We ran DFT (LDA) on Ru-site Cu (Cu_Ru) in Ru3Sc3BP2 in P-62m, no. 189 (16.7% Cu) and found that its near-Fermi-level density of states (DOS, window half-width ≈ 0.4 eV) is 0.375 states/eV per atom. We ran DFT-PBEsol on a (100) slab of AuSrP (about 8 Å thick (on the ordered crystal's own axes)) and found that its cell length a is 4.271 Å, its unit-cell parameter b is 14.78 Å, its mean nearest-neighbour distance is 2.616 Å and its separation of the outermost nuclei along the surface normal is 6.531 Å. We ran PET-MAD-S 1.6 (machine-learned potential) on In3Tl5C6 in Pm, no. 6 and found that its ΔH_f is 1.3 eV atom⁻¹. We ran PET-MAD-S 1.6 (machine-learned potential) on BiAuAs in P213, no. 198 and found that its polycrystalline longitudinal elastic wave velocity v_l is 3.104 km s⁻¹, its transverse acoustic velocity v_T in polycrystalline form is 1.423 km s⁻¹ and its Debye characteristic temperature from elastic data is 164.9 K. When the (010) surface plane of CaAl2O4 (monocalcium aluminate) in P21/m, no. 11 (9.4 Å film) is calculated with revTPSS, the ionisation energy is 5.3 eV. When a neutral K vacancy (site 1 of 2) in K3ZrNb2O9 in P-3m1 (30-atom cell) is calculated with DFT-PBEsol, the near-Fermi-level density of states (DOS, window half-width ≈ 0.4 eV) is 0.472 states/eV per atom. We ran DFT-PBEsol on B-site Se (Se_B) in NiIr3B3 in R-3, no. 148 (8.33% Se) and found that its near-Fermi-level density of states (DOS, window half-width ≈ 0.4 eV) is 0.406 states/eV per atom. We ran vdW-DF on neutral Li in an interstitial position (Li_i) in Al2Ga3Sc3N8 in P-4, no. 81 (32-atom cell, from the pure elements) (remark: doubtful: it includes the strain energy of another functional's geometry) and found that its formation enthalpy is 2.0 eV.